Calculated properties

Within HSE06 hybrid DFT, Ge$_{2}$V$_{2}$O$_{5}$ (space group P$\bar{3}$m1) is found to have a computed band gap of 0.00 eV.